Task: estimate the r2SCAN+U shifted to the HSE06 gap result for YFeW2O8 in P-1.
Answer: theoretical excess of the optical onset over the energy gap 0.53 eV, direct-transition absorption onset at α = 10 × 10⁴ cm⁻¹ 4.03 eV, direct contribution to the absorption coefficient at 589 nm 2.1 per μm and limiting efficiency of a 0.5-micrometre-thick solar cell based on the direct absorption spectrum 17.7 %

Task: estimate the r2SCAN+rVV10 shifted to the HSE06 gap result for AsCs4H in No. 15.
Answer: theoretical excess of the optical onset over the energy gap 0.25 eV, direct-transition absorption onset at α = 10 × 10⁴ cm⁻¹ 1.73 eV, direct contribution to the absorption coefficient at 589 nm 28 per μm and limiting efficiency of a 0.5-micrometre-thick solar cell based on the direct absorption spectrum 26.1 %

Task: estimate the r2SCAN shifted to the HSE06 gap result for InP3Si in No. 62.
Answer: theoretical excess of the optical onset over the energy gap 1.02 eV, direct-transition absorption onset at α = 10 × 10⁴ cm⁻¹ 2.11 eV, direct contribution to the absorption coefficient at 589 nm 9.9 per μm and limiting efficiency of a 0.5-micrometre-thick solar cell based on the direct absorption spectrum 7.4 %

Q: What does r2SCAN+U shifted to the HSE06 gap give for Ca2NiSbO6 in P-1?
A: The theoretical excess of the optical onset over the energy gap is 0.27 eV, the direct-transition absorption onset at α = 10 × 10⁴ cm⁻¹ is 2.31 eV, the direct contribution to the absorption coefficient at 589 nm is 8.4 per μm and the limiting efficiency of a 0.5-micrometre-thick solar cell based on the direct absorption spectrum is 20.0 %.